Simulation summary

Compound	Space group	Case	Functional	Result	measured
cubic perovskite calcium titanium trioxide	-	-	GW (G0W0 from PBE)	calculated smallest direct gap 3.866 eV	CaTiO3 (orthorhombic perovskite, Pnma): smallest direct gap = 3.5 eV (Gamma-Gamma, approximate)
GeSb2SeTe3	R3m, No. 160	+1.2% strain applied along the [0001] axis	GGA-PBEsol	mean transverse strain -0.339 %	-